DFT results

wet-etch step in which aqueous H₃O⁺ hydrolyzes the Si-C bond of a Si(OH)₃-CH₂CH₂SiH₃ cluster representing SiC or SiCO, plus 3 explicit H2O, etchant conc. 1 M, proceeding directly with no adduct on a path other than the lowest found
functional: ωB97M-V/C-PCM//B3LYP-D4
remark: this method missed its lab check; probably too high, as the hydronium must stay beside the bond
overall free-energy barrier ΔG‡ (25 °C, largest climb from the reactants or any earlier minimum): 220.6 kJ/mol

cubic molybdenum (Mo) (#229), unsupported (111) film with a thickness of 0.73 nm, made, 8 atomic layers thick, top surface covered by an ordered fluorine overlayer at 5.8 atoms nm⁻², T = 300 K, current ∥ [101̄]
functional: PBEsol on rescaled r²SCAN geometries
remark: not checked against measurements
ballistic conductance per unit width: 5.55 G₀/nm
G_ballistic/A: 0.595 ×10¹⁵ S/m²
ratio of ballistic conductance per cross-sectional area to that of the bulk: 0.482
relative conductivity σ/σ_bulk (constant-τ approximation, same τ for both): 0.136
ballistic conductance ratio G/G_clean (same crystallographic direction): 0.781

Si adatom on a MnP-type RhSi(001) surface whose outermost layer is silicon, bulk-truncated surface, most stable termination
functional: RPBE
remark: not checked against measurements; its lowest form is Si vacancy plus 2 × Si adatom; a lower form of the defect may exist; this ideal face wouldn't be stable in equilibrium
effective formation energy with chemical potentials set by the stoichiometric bulk crystal at 300 °C: -0.25 eV

non-crystalline InGaZnO₄ carrying 6.9 OH per nm² of surface, surface Zn atom (bonded to 3 O, and to F of the adsorbate; 1.4 Å below the adsorbate-free surface's top heavy atom) beside reacted NF3 (split into FNO (with O from the slab, with no bond to the surface), F (on Ga and Zn) and F (on Ga)), coverage = 0.86/nm2
functional: HSE06 ΔSCF on r²SCAN+rVV10 geometries
remark: its lab check passed, but had no case like this; one small patch, and a learned potential made the glass; the surface is metastable, as it has a lower form; its calibration, in a metal, may not carry over; other products may be lower
BE(Zn 2p3/2) relative to E_vac of the surface prior to adsorption (single-line experimental calibration): 1026.78 eV

bare tungsten(110), reaction WOCl4 → WOCl* + Cl* + Cl* + Cl* (in which further bonds part too), simulation cell cross-section 1.13 nm²
functional: RPBE//r²SCAN+rVV10
remark: not checked against measurements; other bonds change too
energy of the adsorbed products relative to the separated reactants, with surface annealing: -4.53 eV

gaseous CCl3O, name: trichloromethoxy radical
functional: r²SCAN-D4//ωB97X-D3(BJ)
remark: not checked against measurements
IP_vert: 10.90 eV
adiabatic ionization energy (cation is a weakly bound complex of fragments): 8.51 eV
electron affinity at the fixed neutral geometry: 3.60 eV
vertical detachment energy of the anion: 5.22 eV

amorphous Si₃N₄ with surface densities of 4.3 NH₂ and 4.3 NH per nm², (2,4-dimethylpentadienyl)(ethylcyclopentadienyl)ruthenium adsorbed, simulation cell cross-section 1.16 nm²
functional: transition-state theory on rev-vdW-DF2//r²SCAN+rVV10
remark: not checked against measurements; one patch of a glass that a learned potential made; the slab has a lower form
Arrhenius activation energy for molecular desorption (250 °C): 0.72 eV
log10 of the rate coefficient for molecular desorption in s⁻¹ at 150 °C: 9.5
log10 of the rate coefficient for molecular desorption in s⁻¹ at 250 °C: 11.2
log10 of the rate coefficient for molecular desorption in s⁻¹ at 350 °C: 12.3
log10 of the rate coefficient for molecular desorption in s⁻¹ at 450 °C: 13.0

4-atom Sn cluster on the bare α-Al₂O₃(0001) surface, without surface reaction
functional: rev-vdW-DF2
remark: the same calculation in r2SCAN+rVV10 missed its lab check; the flat form isn't level
energy of the heaped or upright form less the flat-lying form: 0.49 eV

freestanding (001)-oriented ZrO₂ thin film 6 cation layers thick, cut from the ferroelectric orthorhombic Pca2_1 phase, polar c axis, 2 NH₃ adsorbed on each surface per 27 Å² cell, surfaces labeled by the as-cut polarization
functional: r²SCAN+rVV10
remark: not checked against measurements; the film left that phase as it relaxed, and what it became depends on the search
eff. coordination no., cation layer 1 from the positive-polarization side: 6.5
eff. coordination no., cation layer 2 from the positive-polarization side: 6.8
eff. coordination no., cation layer 3 from the positive-polarization side: 6.8
eff. coordination no., cation layer 4 from the positive-polarization side: 6.8
eff. coordination no., cation layer 5 from the positive-polarization side: 6.7
eff. coordination no., cation layer 6 from the positive-polarization side: 6.6

bare Ru(0001), reaction Ru(dmbd)(CO)3 → C9H9O3Ru* + H* (by C-H scission; Ru(dmbd)(CO)3 = tricarbonyl(2,3-dimethylbutadiene)ruthenium) at a full inhibitor layer of acetylacetone (enol) (bound by Hacac → C5H7O2* + ½ H2; 2.5 per nm²), 1.57 nm² cell, gas at 10 Pa
functional: transition-state theory on r²SCAN+rVV10
remark: not checked against measurements; a product has no bond to the surface, and might desorb; an unconfirmed saddle; assumes that the H is carried off; its electronic state is in doubt; with estimated vibrations
log10 of the net rate per site in s⁻¹ at 150 °C, ignoring competing reactions: -14.9
log10 of the net rate per site in s⁻¹ at 250 °C, ignoring competing reactions: -12.6
log10 of the net rate per site in s⁻¹ at 350 °C, ignoring competing reactions: -11.0

amorphous In-Ga-Zn-O (In:Ga:Zn = 5:1:6), Zn atom (bonded to 4 O at 1.91 to 1.99 Å) (the higher in coupling of 2 such), sample 2, generated by quenching, no defect introduced
functional: r²SCAN with semicore states
remark: such values missed their lab check; a learned potential made the glass
electric quadrupole interaction constant C_Q(⁶⁷Zn): -12.4 MHz

the reaction CH3N(CH2)CHCHN(CH2)CH3* → CH3N(CH2)CHCN(CH2)CH3* + H* on Ni-terminated δ-Ni2Si(100) (axes b < a < c)
functional: harmonic transition-state theory on r²SCAN+rVV10//rev-vdW-DF2
remark: the same calculation in rev-vdW-DF2 missed its lab check on barriers
log₁₀ of the forward rate constant k_f (s⁻¹) at 200 °C: 0.5
log₁₀ of the forward rate constant k_f (s⁻¹) at 300 °C: 2.8
log₁₀ of the forward rate constant k_f (s⁻¹) at 400 °C: 4.5
log₁₀(k_−1/s⁻¹), reverse step, per site with θ = 1 for each reacting adsorbate, T = 300 °C: 9.5

single gas-phase pair of neutral P and Ba atoms, in the lowest electronic state located
functional: scalar-relativistic r²SCAN
E(next) − E(lowest) for the electron configurations found at R = 1.4 Å: 0.44 eV
E(next) − E(lowest) for the electron configurations found at R = 1.5 Å: 0.77 eV
E(next) − E(lowest) for the electron configurations found at R = 2.4 Å: 0.50 eV

gas-phase reaction Al(N(CH3)2)2Cp → Al(N(CH3)2)Cp + N(CH3)2
functional: RPBE//PBE0-D3(BJ)
remark: not checked against measurements
molar reaction enthalpy at 298 K: 268.9 kJ/mol

Cu (Fm-3m), kink in the B step (close-packed, with a triangular microfacet) on the (111) surface, unreconstructed, from the vicinal (13 15 7) surface with kinks 8.8 Å apart and terraces 7.3 Å wide
functional: RPBE on rescaled PBEsol geometries
remark: the same calculation in r2SCAN+rVV10 missed its lab check; not converged with the slab's thickness or the k-mesh
kink creation energy: 108 meV
mean thermal kink spacing x_0 (independent-kink estimate, 25 °C): 8.6 nm
mean thermal kink spacing x_0 (independent-kink estimate, 200 °C): 2.0 nm
mean thermal kink spacing x_0 (independent-kink estimate, 400 °C): 1.1 nm

5-layer stack of WS2 in AbA BcB CbC BcB AbA stacking, stacking written from the bottom layer up, anion sites capitalized
functional: HSE06 on r²SCAN+rVV10 geometries
remark: not checked against measurements
calculated energy band gap: 1.69 eV

aluminium nitride (AlN), hydrogen atom occupying a nitrogen lattice site, q = 0, H displaced into an interstitial–vacancy-like geometry, n_def = 1 × 10²⁰ cm⁻³, isotropic average
functional: PBEsol (partly with r²SCAN force constants) + T-matrix and Boltzmann transport
remark: the same calculation in r2SCAN missed its lab check
lattice thermal conductivity at 300 K with a boundary scattering length of 20 nm: 26.8 W/m-K
lattice thermal conductivity at 300 K with a boundary scattering length of 100 nm: 51.8 W/m-K
lattice thermal conductivity at 300 K with a boundary scattering length of 1000 nm: 80.9 W/m-K

4H-carborundum (#186), iridium atom occupying a silicon lattice site, hexagonal Si site, spin moment 0 μB in charge state +1 and 1 μB in charge state 0
functional: DD-r²SCAN + one-dimensional multiphonon theory with HSE06 coupling
remark: from an extrapolated curve; other routes probably dominate; such values missed their lab check badly, and real capture can be far faster
direct non-radiative multiphonon capture cross-section for electrons at 300 K, defect initially in charge state +1: 4e-20 cm²

germanium (Ge), boron in an interstitial position, charge state +1
functional: HSE06 (partly with r²SCAN force constants) + T-matrix
remark: not checked against measurements; from a small supercell, whose images affect the defect strongly
resonance frequency for phonon scattering: 4.1 THz

Al(C₂H₅)Cl₂/RhAl(110) with mixed Al/Rh termination
functional: optB88-vdW//rev-vdW-DF2
remark: the same calculation in rev-vdW-DF2 missed its lab check
surface binding energy of the adsorbate, E_b (negative if bound): -1.93 eV
formation energy w.r.t. Al(s) + CH₄(g) + HCl(g) + H₂(g): -2.94 eV

an isolated pair of neutral Ne and La atoms, lowest electronic state found, classical scattering by the repulsive part of the potential, Ne striking La at rest, by laboratory energy
functional: scalar-relativistic r²SCAN
remark: not checked against measurements
−(1/N)(dE/dx)_n at E = 115 eV: 88.4 eV Å²
−(1/N)(dE/dx)_n at E = 344 eV: 159 eV Å²
−(1/N)(dE/dx)_n at E = 1145 eV: 269 eV Å²
−(1/N)(dE/dx)_n at E = 3436 eV: 378 eV Å²

polar orthorhombic (Pca21) ZrO2 with Zn on 6.25% of the cation sites and compensating vacancies on 3.12% of the O sites, stress-free, one quasi-random Zr30Zn2O62 cell, uniform polarization reversal with oxygen crossing the cation planes, through Pbcm
functional: DFT-LDA
remark: the same calculation in r2SCAN+rVV10 missed its lab check; includes an atom's hop to another site; real films switch at far lower fields
homogeneous-switching coercive field from the path's steepest slope, forward: 20.0 MV/cm
intrinsic coercive field from max. dE/dP along the path, backward switching: 11.6 MV/cm

gaseous SiMe2(vinyl)⁺, singlet, cation of: dimethyl(vinyl)silicon
functional: ωB97X-D3(BJ)
stockholder (Hirshfeld) charge on Si: 0.68 e
Hirshfeld charge per methyl ligand: 0.09 e
net Hirshfeld charge of the vinyl fragment: 0.15 e

gas-phase reaction Y(OEt)3 → YH(OEt)2 + MeCHO
functional: transition-state theory on ωB97M(2)//PBE0-D3(BJ)
remark: not checked against measurements; the saddle lies below the separated products
log10 of the high-pressure-limit unimolecular rate constant k∞ in s⁻¹ at 200 °C: -7.8
log10 of the high-pressure-limit unimolecular rate constant k∞ in s⁻¹ at 300 °C: -3.1
log10 of the high-pressure-limit unimolecular rate constant k∞ in s⁻¹ at 400 °C: 0.3

the reaction Zn(Me-amd)(C2H5)* → Zn(C2H5)* + Me-amd* on Ir(111), Me-amd: N,N'-dimethylacetamidinate
functional: harmonic transition-state theory on optB88-vdW//rev-vdW-DF2
remark: the same calculation in rev-vdW-DF2 missed its lab check on barriers; no saddle was found on the path
log₁₀ of the forward rate constant k_f (s⁻¹) at 200 °C: 12.8
log₁₀ of the forward rate constant k_f (s⁻¹) at 300 °C: 13.1
log₁₀ of the forward rate constant k_f (s⁻¹) at 400 °C: 13.1
log₁₀(k_−1/s⁻¹), reverse step, per site with θ = 1 for each reacting adsorbate, T = 300 °C: 6.0
log10 of the reactive sticking coefficient at 300 °C: 0.0

thermal atomic layer deposition of IrAl from Ir(CH₂CHCH₂)₃, followed by Al(CH₃)₂Cl and then H₂, on the mixed Al/Ir-terminated IrAl(110) surface, doses: 10 Pa for 2 s then 100 Pa for 10 s then 100 Pa for 10 s, with 5 s purges
functional: a mean-field microkinetic model on RPBE//rev-vdW-DF2 (worse than guessing on published processes)
remark: this model missed its lab check; the model has no sink for the precursor's carbon, so any that stays limits growth; some by-products' volatility is assumed; no growth of IrAl; that may be false, as this functional puts deposition too far uphill
net Al growth per cycle at 100 °C: 0.00 atoms/nm²
net Ir growth per cycle at 100 °C: 0.00 atoms/nm²

bare Si(100), with buckled dimers (p(2×2)), O atom (bonded to C, and to Si of the surface) of intact adsorbed CO2, coverage 0.85 per nm²
functional: r²SCAN ΔSCF on r²SCAN+rVV10 geometries
BE(O 1s) relative to E_vac of the surface prior to adsorption (single-line experimental calibration): 536.51 eV

Ti_6 cluster on the clean distorted cubic TaN(100) surface, lowest-lying isomer found, unreacted with the support
functional: RPBE
remark: the same calculation in r2SCAN+rVV10 missed its lab check; a larger cell may hold a lower, longer shape; rests on an intact structure that is metastable against reacting with the surface; a soft, vacancy-free slab, unlike the real crystal
−E_form per atom of the adsorbed cluster, relative to isolated adatoms (positive = stable): 1.14 eV
formation energy per atom relative to the bulk metal: 0.49 eV
per-atom atomisation energy of the adsorbed cluster into gas-phase atoms, leaving the clean slab: 4.32 eV
splitting energy into 4-atom + 2-atom adsorbed clusters: 1.58 eV
splitting energy into 3-atom + 3-atom adsorbed clusters: 2.56 eV

clean (010) face of orthorhombic NiSi (Pnma, shortest axis b), Si atom (bonded to 3 Cl and Si; one of 2 alike) of intact adsorbed Si2Cl6, coverage = 0.89/nm2
functional: PBEsol ΔSCF on r²SCAN+rVV10 geometries
remark: its lab check passed, but had no case like this; the thin slab distorts; the surface is metastable, as it has a lower form; at best metastable, as a reacted form is lower
Si 2p3/2 BE (vs. E_F, one-point calibration to experiment): 102.88 eV
XPS chemical shift of Si 2p3/2 from the substrate component: 3.11 eV

exchange reaction SiBr₄(g) + AlH₃(g) → SiHBr₃(g) + AlH₂Br(g)
functional: r²SCAN-D4//ωB97X-D3(BJ)
remark: not checked against measurements
ΔH_TS (298 K, singlet, step 1 of 2, vs. separated reactants): -3.7 kJ/mol

the reaction CH2CHCH* → C2H2* + CH2* on Si-terminated CoSi2(111)
functional: rev-vdW-DF2
length of the breaking C-C bond at the TS: 2.20 Å
rigid-slab imaginary frequency at the first-order saddle point, given as a positive number: 238 cm^-1
total net Bader charge of the adsorbed species in the TS geometry: -1.83 e
ZPVE correction to the forward barrier height: -0.10 eV

[TaOCl(OH)₃(H₂O)]⁻ anion in water, distorted octahedron, spin multiplicity 1
functional: ωB97M-V/SMD//B3LYP-D4 with no outer waters
HOMO energy level (E_HOMO): -9.734 eV
ε_LUMO (orbital may be diffuse): 0.727 eV
continuum solvation energy: -312.8 kJ/mol
dipole moment (origin at the center of mass): 8.04 D